DFT results

DFT (r2SCAN) run on Al2RhNi8Nb (space group P4/mmm) finished: Nb 4d electron count per atom (filled states) = 4.2, occupied Nb 4d band center relative to the Fermi level = -3.60 eV, Ni 3d electron count per atom (filled states) = 8.8, occupied Ni 3d band center relative to the Fermi level = -2.02 eV, Rh 4d electron count per atom (filled states) = 8.3, occupied Rh 4d band center relative to the Fermi level = -3.50 eV
r²SCAN+rVV10 run on C16H13BrO4 (space group P-1) finished: Br 4p electron count per atom (filled states) = 5.0, centre of gravity of the occupied Br 4p states with respect to the top of the valence band = -2.46 eV
r²SCAN+rVV10 run on Nb2CrTe2Se4 (space group P1) finished: Cr 3d electron count per atom (filled states) = 5.1, occupied Cr 3d band center relative to the Fermi level = -1.76 eV, Nb 4d electron count per atom (filled states) = 4.1, Te 5s electron count per atom (filled states) = 1.8, occupied Te 5s band center relative to the Fermi level = -11.05 eV, Te 5p electron count per atom (filled states) = 4.2
DFT (r2SCAN) run on ordered Zr3In0.5Al0.5 (space group Pm-3) finished: Al 3p electron count per atom (filled states) = 2.5, occupied Al 3p band center relative to the Fermi level = -2.18 eV
r²SCAN+rVV10 run on C16H14N8S2 (space group P2_1/c) finished: S 3p electron count per atom (filled states) = 3.9, centre of gravity of the occupied S 3p states with respect to the top of the valence band = -3.00 eV
DFT (r2SCAN) run on Fe3Si (space group I4/mmm) finished: Fe 3d electron count per atom (filled states) = 6.8, occupied Fe 3d band center relative to the Fermi level = -2.89 eV, Si 3p electron count per atom (filled states) = 3.3, occupied Si 3p band center relative to the Fermi level = -4.73 eV
DFT (r2SCAN) run on Zn2VTi3 (space group Cmmm) finished: Ti 3d electron count per atom (filled states) = 3.1, occupied Ti 3d band center relative to the Fermi level = -1.36 eV, V 3d electron count per atom (filled states) = 4.0, occupied V 3d band center relative to the Fermi level = -1.47 eV, Zn 3d electron count per atom (filled states) = 9.9, occupied Zn 3d band center relative to the Fermi level = -7.15 eV
DFT (r2SCAN) run on Zn4Ca8Ge5Si3O28 (space group P1) finished: Zn 3d electron count per atom (filled states) = 9.9, centre of gravity of the occupied Zn 3d states with respect to the top of the valence band = -3.96 eV, Ge 4s electron count per atom (filled states) = 0.5, centre of gravity of the occupied Ge 4s states with respect to the top of the valence band = -6.93 eV, Ge 4p electron count per atom (filled states) = 1.0, centre of gravity of the occupied Ge 4p states with respect to the top of the valence band = -3.92 eV
DFT (r2SCAN) run on CoTiLiGe (space group F-43m) finished: Ge 4p electron count per atom (filled states) = 3.5, centre of gravity of the occupied Ge 4p states with respect to the top of the valence band = -3.17 eV
DFT (r2SCAN) run on Rh5Nb2Si (space group Pbam) finished: Nb 4d electron count per atom (filled states) = 4.0, occupied Nb 4d band center relative to the Fermi level = -4.02 eV, Rh 4d electron count per atom (filled states) = 8.3, occupied Rh 4d band center relative to the Fermi level = -3.67 eV, Si 3p electron count per atom (filled states) = 2.8, occupied Si 3p band center relative to the Fermi level = -5.07 eV
DFT (r2SCAN) run on Pd2AgSn8 (space group C2/m) finished: Pd 4d electron count per atom (filled states) = 9.3, occupied Pd 4d band center relative to the Fermi level = -3.56 eV, Ag 4d electron count per atom (filled states) = 9.8, occupied Ag 4d band center relative to the Fermi level = -4.91 eV, Sn 5s electron count per atom (filled states) = 1.6, occupied Sn 5s band center relative to the Fermi level = -6.90 eV
r²SCAN+rVV10 run on TiRb3Br7 (space group Cm) finished: Rb 4p electron count per atom (filled states) = 6.0, centre of gravity of the occupied Rb 4p states with respect to the top of the valence band = -9.48 eV, Ti 3d electron count per atom (filled states) = 2.5, Br 4p electron count per atom (filled states) = 5.5, centre of gravity of the occupied Br 4p states with respect to the top of the valence band = -1.43 eV